Q: What does transition-state theory on r2SCAN+rVV10 give for the reaction [C4H9O3P]H* + Hf(NMe2)4 → [C4H9O3P]Hf(NMe2)3* + HNMe2 (Hf(NMe2)4 = tetrakis(dimethylamido)hafnium) at a full inhibitor layer of butylphosphonic acid (bound by BuPO3H2 + OH* → PC4H10O3* + H2O; 0.7 per nm²) on methylated amorphous SiO2 (a model of SiOCH), with 2.8 Si-CH3 and 1.4 OH per nm² (1.45 nm² cell, gas at 10 Pa) (remark: not checked against measurements; one patch of a glass that a learned potential made; the slab may have a lower form; with estimated vibrations)?
A: The E$_a$ for desorption of the gaseous product (Arrhenius, 250 °C) is 0.73 eV, the log10 A (s⁻¹) for desorption of the gaseous product at 250 °C is 17.7 and the 250 °C desorption rate constant of the gaseous product, as log10(k/s⁻¹) is 10.7.